formula & symmetry & system & method & workfunction [eV] & measured \\
\hline
epsilon-TiH2(101) & I4/mmm, no. 139 & 5.1 Å thick film & DFT (LDA) & 4.53 & - \\
Fe2Ni & I4/mmm & (110) surface, 5.3 Å film & DFT-PBE & 4.47 & - \\
orthorhombic TiNbSi4(110) & F222, no. 22 & 8.3 Å thick film & DFT-PBEsol & 4.26 & - \\
monoclinic ordered Zr0.5Ti0.5N(100) & C2/m, no. 12 & 13.3 Å thick film & DFT-PBE & 2.56 & - \\
Hf4NbC3N2 & Imm2 & (010) surface, 4.5 Å film & DFT-PBEsol & 2.78 & - \\
tetragonal IrPd2NiGe2(001) & P-4m2, no. 115 & 6.4 Å thick film & optB88-vdW & 4.82 & - \\
cubic YSn3(111) & Pm-3m, no. 221 & 10.6 Å thick film & DFT-PBEsol & 3.97 & - \\
CuInO2 & P3m1 & (11-20) surface, 5.2 Å film & DFT-PBEsol & 4.71 & - \\
AuCuSn8 & C222 & (010) surface, 5.9 Å film & DFT-PBE & 3.71 & - \\
TaN & P-6m2 & (11-20) surface, 7.3 Å film & DFT-r2SCAN & 4.58 & TaN (phase not stated): work function = 4.3 eV (film, approximate, gate metal) \\
orthorhombic Cs2Rb(010) & Fmmm, no. 69 & 15.1 Å thick film & DFT-PBEsol & 2.10 & - \\
tetragonal Ti2CN(110) & P4/mmm, no. 123 & 6.4 Å thick film & PW91 & 3.44 & - \\
L12 MnPt3 & Pm-3m & (111) surface, 8.9 Å film & DFT-PBEsol & 5.34 & - \\
monoclinic CoNiGeSi(001) & P2_1, no. 4 & 9.1 Å thick film & DFT-PBE & 4.32 & - \\
rhombohedral PtIr(11-20) & R-3m, no. 166 & 8.2 Å thick film & DFT-PBEsol & 5.28 & - \\
L12 Ni3Mn(111) & - & 6.1 Å thick film & DFT-PBE & 4.82 & - \\